DFT results

The Ag_{In} defect in InP (charge -2) was studied in DFT-r2SCAN, where its Ag displacement from the ideal lattice site equals 0.00 Å.